compound & symmetry & method & result \\
\hline
V2RuIr & Immm & r2SCAN meta-GGA & EFG asymmetry (Ru) 0.81 \\
FeIr$_2$ & Cmcm & r2SCAN meta-GGA & EFG asymmetry (Fe) 0.26 \\
CoRh$_4$Ir$_4$ & I4/mmm & r2SCAN meta-GGA & EFG asymmetry (Rh) 0.49 \\
AgAu$_2$Sn$_2$ & Immm & r2SCAN meta-GGA & EFG asymmetry (Ag) 0.30; EFG V$_{zz}$ (Au) 5.83 ×10²¹ V/m²; EFG asymmetry (Au) 0.25; magnitude of e²qQ/h at the Au site 77.2 MHz; position of the highest-frequency peak in the gold NQR spectrum 39.0 MHz \\
Tl2CrNp2S6 & C2/m & r²SCAN+rVV10 & EFG asymmetry (Tl) 0.09; EFG asymmetry (Cr) 0.04 \\
LaAu & Pnma & r2SCAN meta-GGA & EFG asymmetry (La) 0.14; EFG V$_{zz}$ (Au) 15.0 ×10²¹ V/m²; EFG asymmetry (Au) 0.74 \\
Ta$_2$Pt & Fmmm & r2SCAN meta-GGA & EFG asymmetry (Ta) 0.79; EFG V$_{zz}$ (Pt) -13.1 ×10²¹ V/m²; EFG asymmetry (Pt) 0.14 \\
Ca$_{10}$Pt$_7$Ge$_3$ & P6$_3$/mcm & r2SCAN meta-GGA & EFG asymmetry (Ge) 0.19 \\
Li$_6$OsO$_6$ & R-3 & r2SCAN meta-GGA & EFG asymmetry (Li) 0.33; EFG V$_{zz}$ (Os) -18.9 ×10²¹ V/m²; EFG asymmetry (Os) 0.12 \\
Y$_3$InAl$_3$ & C2/m & r2SCAN meta-GGA & EFG asymmetry (In) 0.46 \\
TiCo$_2$Pt & P4/mmm & r2SCAN meta-GGA & EFG asymmetry (Co) 0.11 \\
Ba$_4$PdAu & P4/mmm & r2SCAN meta-GGA & EFG asymmetry (Ba) 0.23; magnitude of e²qQ/h at the Ba site 0.713 MHz; position of the highest-frequency peak in the barium NQR spectrum 0.360 MHz \\
Ni$_2$Pt & Immm & r2SCAN meta-GGA & EFG asymmetry (Ni) 0.44; EFG V$_{zz}$ (Pt) -8.36 ×10²¹ V/m²; EFG asymmetry (Pt) 0.62 \\
Tl$_2$HgGeTe$_4$ & I-42m & r²SCAN+rVV10 & EFG asymmetry (Tl) 0.19; EFG V$_{zz}$ (Hg) -6.08 ×10²¹ V/m²; EFG asymmetry (Hg) 0.00; magnitude of e²qQ/h at the Hg site 56.9 MHz; position of the highest-frequency peak in the mercury NQR spectrum 28.4 MHz \\
NiPt8Ga2 & C2/m & r2SCAN meta-GGA & EFG asymmetry (Ni) 0.30 \\
CoIr$_3$ & Imm2 & r2SCAN meta-GGA & EFG asymmetry (Co) 0.67 \\
Ti$_2$Mn$_2$RuIrSi$_2$ & P-4m2 & r2SCAN meta-GGA & EFG asymmetry (Ir) 0.00; magnitude of e²qQ/h at the Ir site 5.46 MHz; position of the highest-frequency peak in the iridium NQR spectrum 2.73 MHz \\
NbVRhPt & Pmmm & r2SCAN meta-GGA & EFG asymmetry (V) 0.26 \\
Ru$_4$Rh$_4$Pt & I4/mmm & r2SCAN meta-GGA & EFG asymmetry (Ru) 0.30 \\
Pd$_2$Cu$_2$Ag$_2$Au & C2/m & r2SCAN meta-GGA & EFG asymmetry (Pd) 0.01 \\
AcIrH$_4$ & C2/c & r2SCAN meta-GGA & EFG asymmetry (Ac) 0.35; EFG V$_{zz}$ (Ir) 81.6 ×10²¹ V/m²; EFG asymmetry (Ir) 0.05; magnitude of e²qQ/h at the Ir site 1610 MHz; position of the highest-frequency peak in the iridium NQR spectrum 805 MHz \\
Ca$_2$CoIr$_2$ & Immm & r2SCAN meta-GGA & EFG asymmetry (Co) 0.77 \\
Mn$_2$Au$_6$Al & P4$_2$/mnm & r2SCAN meta-GGA & EFG asymmetry (Mn) 0.40 \\
Y$_2$Ir$_5$InSi$_2$ & P4/mbm & r2SCAN meta-GGA & EFG asymmetry (Si) 0.58 \\